Calculated properties

| Compound | Space group | System | Functional | Remark | Result |
|---|---|---|---|---|---|
| Ba2Zn(PO4)2 | No. 14 | - | r2SCAN meta-GGA | - | incompressibility 69 GPa |
| La5Pd2Sb(0 0 1) surface | No. 140 | - | r2SCAN meta-GGA | on the Sb side of (001), with the saddle 0.63 eV below the gas | r2SCAN E_act for surface dissociation of H2S (gas-phase initial state) 0.00 eV |
| Ba4CaCuSi8B4O28 | No. 42 | - | r2SCAN meta-GGA | - | incompressibility 94 GPa |
| Sr4Pd5Zn3 | P-6m2 | compare: mixture | RPBE | - | GGA-RPBE atomic volume 25.58 Å³ per atom; ΔEf (RPBE) -0.558 eV/atom |
| NaAu4In2(0 0 1) surface | No. 139 | - | r2SCAN meta-GGA | - | γ_surf 0.55 J/m² |
| CdSiN2 | No. 33 | - | r2SCAN+U, scaled to measurement | - | Mn²⁺ emission energy (r2SCAN+U) 2.27 eV |
| Hf7Pd16PtSn8 | No. 225 | - | r2SCAN meta-GGA | - | ΔEf -0.67 eV/atom |
| Ba3Mo2O9 | No. 167 | - | HSE06 hybrid DFT | - | computed bandgap 4.36 eV |
| Y4Mo4O11 | No. 55 | - | r2SCAN+rVV10 | - | shear modulus G 78 GPa; elastic modulus (E) 205 GPa |
| CuAuF5 | No. 2 | - | r2SCAN meta-GGA | - | net magnetization 0.00 μ_B/atom |
| LuTiTaO6 | No. 33 | - | r2SCAN meta-GGA | - | shear modulus G 101 GPa; elastic modulus (E) 258 GPa |
| Ta4CN(4 0 -1) surface | No. 12 | - | r2SCAN meta-GGA | - | work function 3.84 eV |